First-principles data

Calculations on interstitial carbon neighboring a substitutional gold impurity in diamond cubic Si (charge 0, spin 3/2, about Cs symmetry, nucleus: Si with 3 Si at 2.34 to 2.35 Å and 1 Au at 2.49 Å, 5.06 Å from the atom with the most spin, mean of 2 alike) with PBEsol on HSE06 geometries (remark: a state with opposed spins is lower; the ground state is unsure; not a gapped ground state in this method; the isotropic part lacks core polarization) yield a ²⁹Si isotropic hyperfine coupling constant of -31.4 MHz and an A_dip(²⁹Si) (A∥ = A_iso + 2A_dip) of -7.69 MHz.